First-principles data

Formula & Space group & Case & Functional & Remark & Result \\
\hline
Sc2NS & P63/mmc & - & PET-MAD-S 1.6 (machine-learned potential) & - & bulk modulus 137 GPa \\
Sr2In3Bi2 & C2/m & (100) surface, 11.2 Å film & GGA-PBEsol & - & work function 3.66 eV \\
CuPt$_2$Co$_2$ & Imm2 & - & GGA-PBEsol & - & net moment 0.81 μB/atom \\
TiZnO$_3$ (110) & Cmc2$_1$ & 11.8 Å film & WC & - & ionization energy 6.84 eV \\
Sc$_5$GeS$_4$ (100) & I4/m & 8.2 Å film & r²SCAN & - & work function 3.03 eV \\
NiSiP2 & P-4m2 & neutral Si vacancy, 32-atom cell, from the pure elements & SOGGA & doubtful: it includes the strain energy of another functional's geometry & defect formation energy 2.97 eV \\
Al$_3$GaN$_2$Sb$_2$ & Cmm2 & substitutional Se on the Sb site (Se$_{Sb}$), 1 in 8 & LDA & - & density of states within about 0.4 eV of the Fermi level 0.227 states/eV per atom \\
NiRu$_4$ & Immm & - & HISS & - & calculated band gap 0.00 eV \\
MoWS$_3$Se & Pmn2$_1$ & two-dimensional crystal, 1 layer & LDA & doubtful & ionization energy 6.10 eV \\
Sn$_3$NiFe$_2$ & Cmmm & - & HSE & doubtful: the cell isn't fully relaxed & density of states within about 0.4 eV of the Fermi level 0.361 states/eV per atom; spin polarisation near the Fermi level -4.72 %; largest spin moment on one atom 2.966 μB \\
Mg$_5$Sb & Cmmm & substitutional Mn on the Mg site (Mn$_{Mg}$) (site 2 of 3), 1 in 30 & r²SCAN+rVV10 & doubtful: it includes the strain energy of another functional's geometry & substitution energy 0.25 eV \\
Cu$_3$Ag$_5$ (11$\bar{2}$0) & R3m & 4.2 Å film & GGA-PBEsol & - & work function 4.37 eV \\
Ca$_6$As$_3$O$_2$ & I4/mmm & neutral native Ca interstitial (Ca$_{i}$), 33-atom cell, from the pure elements & GGA-PBEsol & - & defect formation energy -1.40 eV \\
A15 IrTi$_3$ & Pm$\bar{3}$n & substitutional Ga on the Ti site (Ga$_{Ti}$), 1 in 24 & r²SCAN & - & lattice constant a 4.989 Å; mean distance from the doped site to its 14 nearest neighbours 2.891 Å; change in volume per atom -0.433 % \\
RuTi$_4$ & R$\bar{3}$m & - & GGA-PBEsol & - & calculated band gap 0.00 eV \\
CdRb$_2$F$_4$ & I4/mmm & - & PBEsol+D3 & - & lowest optical phonon at the zone centre (negative if imaginary) 71.34 cm⁻¹ \\